First-principles data

| compound | functional | net dipole moment [D] |
|---|---|---|
| gaseous Mo(OH)(SH)Cl4 | ωB97X-D3(BJ) | 0.45 |